Computed values

Formula  Symmetry  Theory  Remark  ΔE_mix vs. Cm PbCd3TeSSe2 and Cm PbMg3TeSSe2 [meV per atom]
PbMgCd2TeSSe2  P1  PBEsol+SOC  doubtful: it includes the strain energy of another functional's geometry  1.331